Computed values

With PBEsol, harmonic, we obtain for Ho2RuGa in P4/mmm a PBEsol average force constant of ruthenium of 97 N/m.